PBEsol gives MnNi3F8 (space group P2/m) a ΔH_f of -1.82 eV per atom. As measured, HfN (B1, Fm-3m) has a formation enthalpy of -88.2 kcal/mol, or -1.91 eV/atom (298 K). PET-OMat-S (machine-learned potential) predicts that hafnium nitride (space group P63mc) has a ΔH_f of -1.42 eV per atom. PET-OMat-S (machine-learned potential) gives WZrSe4 (space group Pmn21) (remark: doubtful: it includes the strain energy of another functional's geometry) a ΔH_f of -0.75 eV per atom. MACE-MPA-0+D3(BJ) (machine-learned potential) predicts that ordered Sc0.8In0.2N (space group R-3m) has a ΔH_f of -1.66 eV per atom. PBE predicts that ordered GaSb0.8As0.2 (space group R3m) (remark: doubtful: it includes the strain energy of another functional's geometry) has a ΔH_f of -0.17 eV per atom. PBE gives HfZrTa2O8 (space group Pm) (remark: doubtful: it includes the strain energy of another functional's geometry) a ΔH_f of -2.96 eV per atom. MACE-MPA-0 (machine-learned potential) predicts that Ag3AsO3 (space group R3c) has a ΔH_f of -0.63 eV per atom. PBE predicts that ordered In0.8Ga0.2Sb (space group I-4m2) has a ΔH_f of -0.12 eV per atom. PBEsol predicts that LiAuH2O2 (space group Pm) has a ΔH_f of -0.78 eV per atom. PET-OMAD-S (machine-learned potential) gives ordered ZnS0.5Se0.5 (space group Ima2) a ΔH_f of -0.74 eV per atom. r²SCAN predicts that Zn4SnSe5 (space group R-3m) (remark: doubtful: it includes the strain energy of another functional's geometry) has a ΔH_f of -0.49 eV per atom. LDA predicts that Ba2TaSnO6 (space group P4/mmm) (remark: doubtful: it includes the strain energy of another functional's geometry) has a ΔH_f of -2.95 eV per atom. revTPSS gives ReSSe (space group R3m) (remark: doubtful: it includes the strain energy of another functional's geometry) a ΔH_f of -0.18 eV per atom. PBE predicts that Sc2O2Se (space group I4/mmm) has a ΔH_f of -2.87 eV per atom. SevenNet-0 (machine-learned potential) predicts that CsKNO8Cl (space group I-4m2) has a ΔH_f of -0.51 eV per atom. r²SCAN gives In2Ga2N3F3 (space group R3) (remark: doubtful: it includes the strain energy of another functional's geometry) a ΔH_f of -1.19 eV per atom. PET-OMAD-S (machine-learned potential) predicts that Al5InAs6 (space group P31m) has a ΔH_f of -0.39 eV per atom. MACE-MPA-0 (machine-learned potential) predicts that Fe2CoPd3Ni2 (space group Pmmm) has a ΔH_f of -0.04 eV per atom. PBE+D3 gives SbB5N6 (space group R32) (remark: doubtful: it includes the strain energy of another functional's geometry) a ΔH_f of -0.46 eV per atom. Measurements on Al2Cu (I4/mcm) find a formation enthalpy of -9.75 kcal/mol (298 K). PBEsol predicts that θ-Al2Cu has a ΔH_f of -0.18 eV per atom. PBE+U gives Y4AgNiO8 (space group Cmmm) a ΔH_f of -2.70 eV per atom. r²SCAN gives TaMoCN (space group P3m1) a ΔH_f of -0.52 eV per atom. LDA predicts that TaVCo6 (space group P-6m2) (remark: doubtful: it includes the strain energy of another functional's geometry) has a ΔH_f of -0.27 eV per atom. Experimentally, HfSiO4 (hafnon (zircon structure), I41/amd) has a formation enthalpy of -2050.6 kJ/mol (298 K, drop solution calorimetry). MACE-MPA-0+D3(BJ) (machine-learned potential) predicts that hafnium silicate (space group P2) has a ΔH_f of -3.21 eV per atom.